First-principles data

diffusion Monte Carlo on cohesion (with LDA's fixed nodes) predicts that Be4As2S (space group P-4m2) has a cohesive energy by diffusion Monte Carlo of 3.61 eV per atom.